Simulation summary

tetragonal Ba2Mg4ZnGa3 (#115) | r²SCAN | λ at the reflectance dip 510 nm | reflectance at the dip minimum 43 %
SiB3 (Imma) | r²SCAN | B/G ratio 1.17 | longitudinal acoustic velocity 11.9 km/s | vt 7.51 km/s | average speed of sound 8.26 km/s | Debye temperature θD 1135 K | theoretical minimum κL 3.2 W/(m K)
Sr3Co2WO9 (C2/m) | r²SCAN+U | W-site Vzz -2.35 ×10²¹ V/m² | η of the EFG at W 0.31
tetragonal Zn2Ga2Sn (#139) | r²SCAN | absorption cross section per unit volume of a small sphere in water from 400 to 700 nm 4.8 μm²/μm³ | absorption cross section per unit volume of a small sphere in water from 700 to 1350 nm 1.8 μm²/μm³